* gaseous SnH(vinyl), name: hydrido(vinyl)tin: ωB97X-D3(BJ) r(Sn-H) (center to ligand) 1.769 angstrom, r(Sn-C) (center to ligand) 2.150 angstrom, C–Sn–H angle 95 °
* gaseous SnHEt3: PBE0-D3(BJ) Sn-H bond length (central atom to ligand) 1.725 angstrom, Sn-C bond length (central atom to ligand) 2.159 angstrom, intrinsic atomic orbital partial charge on the central tin 0.96 e, atoms-in-molecules (AIM) charge of the central Sn atom 1.50 e
* gaseous SnH3Br, name: bromotrihydridotin: ωB97X-D3(BJ) r(Sn-H) (center to ligand) 1.694 angstrom, R_Sn–Br 2.464 angstrom, minimum Br-Sn-H angle 106 °, ∠(Br–Sn–H)_max 107 °, H–Sn–H interatomic angle 112 °
* gaseous SnH2Et⁻, singlet, anion of: ethyldihydridotin: ωB97X-D3(BJ) r(Sn-H) (center to ligand) 1.799 angstrom, r(Sn-C) (center to ligand) 2.231 angstrom, C–Sn–H angle 94 °, H–Sn–H interatomic angle 93 °
* gaseous SnH2(AsH3)⁺, doublet, cation of: (arsine)dihydridotin: ωB97X-D3(BJ) r(Sn-H) (center to ligand) 1.699 angstrom, R_Sn–As 2.653 angstrom, As–Sn–H angle 100 °, H–Sn–H interatomic angle 117 °
* gaseous SnH3(NHtBu)⁺, doublet, cation of: (tert-butylamido)trihydridotin: ωB97X-D3(BJ) r(Sn-H) (center to ligand) 1.683 angstrom, R_Sn–N 2.162 angstrom, H–Sn–H interatomic angle 117 °, minimum H-Sn-N angle 99 °, ∠(H–Sn–N)_max 102 °
* gaseous SnH2(SiH3), name: dihydrido(silyl)tin: ωB97X-D3(BJ) r(Sn-H) (center to ligand) 1.711 angstrom, R_Sn–Si 2.535 angstrom, H–Sn–H interatomic angle 108 °, H–Sn–Si angle 112 °